Within SCAN0, CdSbBr [#11] is found to have a calculated electronic band gap of 2.1 eV.